Calculated properties

Task: estimate the GGA-PBE result for Ta$_2$NbW$_3$ in Cmmm.
Answer: density of states within about 0.2 eV of the Fermi level 0.736 states/eV per atom

Task: estimate the LDA result for TaZr2NbSi4 in Pmmm.
Answer: density of states within about 0.2 eV of the Fermi level 0.539 states/eV per atom

Q: What does LAK give for TaNiGeSi in Pmn21?
A: The density of states within about 0.2 eV of the Fermi level is 0.620 states/eV per atom.

Q: What does PW91 give for EuRh2As2 in I4/mmm (on the lattice of EuFe2As2) (remark: doubtful)?
A: The density of states within about 0.2 eV of the Fermi level is 0.775 states/eV per atom and the spin polarisation near the Fermi level is 23.37 %.

Task: estimate the GGA-PBEsol result for ordered Hf$_{0.5}$Ti$_{0.5}$N in P4/mmm (+1.6% axial strain along [110] at fixed cross-section).
Answer: density of states within about 0.2 eV of the Fermi level 0.400 states/eV per atom, mean Fermi velocity 7.548 10⁵ m/s, energy relative to the unstrained cell 4.951 meV/atom and uniaxial stress, positive in tension 9.459 GPa

Task: estimate the r²SCAN result for WRuO$_4$ in Cmmm ((001) biaxial strain, ε$_∥$ = +2.4%, ε$_⊥$ = 0).
Answer: density of states within about 0.2 eV of the Fermi level 0.410 states/eV per atom

Q: What does r²SCAN give for LiZr$_2$S$_4$ in C2/m (under biaxial strain of -1.2% in the (100) plane)?
A: The density of states within about 0.2 eV of the Fermi level is 0.317 states/eV per atom, the energy relative to the unstrained cell is 3.283 meV/atom and the mean in-plane stress, positive in tension is -2.099 GPa.

Task: estimate the LDA result for NbTa3P4 in Pm (-1.2% uniaxial strain along [100]).
Answer: density of states within about 0.2 eV of the Fermi level 0.375 states/eV per atom

Q: What does GGA-PBEsol give for Ta$_3$W$_3$N$_4$ in P4mm ([001] axis strained uniaxially by +2.25%)?
A: The density of states within about 0.2 eV of the Fermi level is 0.269 states/eV per atom and the uniaxial stress, positive in tension is 9.793 GPa.

Q: What does GGA-PBEsol give for ZrNb$_2$N$_3$ in P$\bar{3}$m1 (pressurized to 8 GPa)?
A: The density of states within about 0.2 eV of the Fermi level is 0.390 states/eV per atom.

Q: What does LDA give for Pb$_2$HgSn$_2$Te$_5$ in P4mm (pressurized to 2 GPa)?
A: The density of states within about 0.2 eV of the Fermi level is 0.320 states/eV per atom.

Q: What does LDA give for TaWSSe$_3$ in P3m1 (under biaxial strain of +1.5% in the (0001) plane)?
A: The density of states within about 0.2 eV of the Fermi level is 0.444 states/eV per atom.

Q: What does WC give for Co5Ni in P2/m (-1.5% biaxial strain in the (001) plane)?
A: The density of states within about 0.2 eV of the Fermi level is 1.065 states/eV per atom, the spin polarisation near the Fermi level is -69.93 % and the largest spin moment on one atom is 1.672 μB.

Task: estimate the WC result for CuAl$_3$ in P4/mmm.
Answer: density of states within about 0.2 eV of the Fermi level 0.295 states/eV per atom and mean Fermi velocity 11.12 10⁵ m/s

Q: What does r²SCAN give for Zr$_2$Rh$_4$AlSb in R$\bar{3}$m (under biaxial strain of +1% in the (0001) plane)?
A: The density of states within about 0.2 eV of the Fermi level is 0.410 states/eV per atom, the energy relative to the unstrained cell is 2.724 meV/atom and the mean in-plane stress, positive in tension is 2.578 GPa.

Q: What does GGA-PBE give for Ta5CN4 in R-3m (at 3 GPa)?
A: The density of states within about 0.2 eV of the Fermi level is 0.371 states/eV per atom.

Q: What does r²SCAN give for Ca$_2$FeNbO$_6$ in Pmm2?
A: The density of states within about 0.2 eV of the Fermi level is 0.100 states/eV per atom, the spin polarisation near the Fermi level is -53.15 % and the largest spin moment on one atom is 3.984 μB.

Task: estimate the GGA-PBEsol result for HfTi$_3$NbN$_5$ in I4mm.
Answer: density of states within about 0.2 eV of the Fermi level 0.362 states/eV per atom

Task: estimate the r2SCAN+rVV10 result for 1T-PtSe2 in P-3m1 (remark: doubtful: it relaxed to a cell whose proportions differ from the given one's by over 8%).
Answer: density of states within about 0.2 eV of the Fermi level 0.101 states/eV per atom

Q: What does GGA-PBEsol give for WCo$_5$ in P2/m (at the lattice parameters of WMo$_5$)?
A: The density of states within about 0.2 eV of the Fermi level is 1.911 states/eV per atom, the spin polarisation near the Fermi level is -68.30 % and the largest spin moment on one atom is 2.029 μB.

Q: What does WC give for TiWCo$_4$ in F$\bar{4}$3m?
A: The density of states within about 0.2 eV of the Fermi level is 1.768 states/eV per atom and the largest spin moment on one atom is 0.009 μB.

Task: estimate the GGA-PBE result for PdPtCo$_2$O$_4$ in P2/m (remark: doubtful).
Answer: density of states within about 0.2 eV of the Fermi level 0.192 states/eV per atom

Q: What does r²SCAN give for Au3Zn in Pm-3m (on the lattice of Au3Cd)?
A: The density of states within about 0.2 eV of the Fermi level is 0.316 states/eV per atom.

Task: estimate the LAK result for W4MoN5 in Cm (at 8 GPa).
Answer: density of states within about 0.2 eV of the Fermi level 0.493 states/eV per atom

Task: estimate the GGA-PBE result for Ti$_3$P$_2$Te$_3$ in P$\bar{6}$2m (remark: doubtful).
Answer: density of states within about 0.2 eV of the Fermi level 0.521 states/eV per atom

Q: What does GGA-PBEsol give for LaRhSi3 in I4mm?
A: The density of states within about 0.2 eV of the Fermi level is 0.354 states/eV per atom.

Q: What does GGA-PBEsol give for Fe$_2$CoPd$_5$ in P4/mmm (under biaxial strain of +0.75% in the (100) plane)?
A: The density of states within about 0.2 eV of the Fermi level is 0.712 states/eV per atom, the spin polarisation near the Fermi level is -55.57 %, the largest spin moment on one atom is 3.118 μB, the energy relative to the unstrained cell is 1.635 meV/atom and the mean in-plane stress, positive in tension is 2.669 GPa.

Q: What does GGA-PBE give for ordered Ge$_{0.5}$Si$_{1.5}$C$_3$ in Cm (under biaxial strain of -1.2% in the (010) plane)?
A: The density of states within about 0.2 eV of the Fermi level is 0.175 states/eV per atom, the energy relative to the unstrained cell is 2.562 meV/atom and the mean in-plane stress, positive in tension is -2.926 GPa.

Task: estimate the GGA-PBEsol result for niobium phosphide in Fm$\bar{3}$m (remark: doubtful).
Answer: density of states within about 0.2 eV of the Fermi level 0.714 states/eV per atom and mean Fermi velocity 6.865 10⁵ m/s

Task: estimate the LDA result for PtNiSi in F$\bar{4}$3m (pressurized to 10 GPa).
Answer: density of states within about 0.2 eV of the Fermi level 0.544 states/eV per atom and mean Fermi velocity 7.250 10⁵ m/s

Q: What does GGA-PBE give for RhTe in P63mc?
A: The density of states within about 0.2 eV of the Fermi level is 0.692 states/eV per atom and the energy relative to the P63/mmc structure is 257.4 meV/atom.

Task: estimate the r²SCAN result for MoFeB$_8$ in C2/m.
Answer: density of states within about 0.2 eV of the Fermi level 0.084 states/eV per atom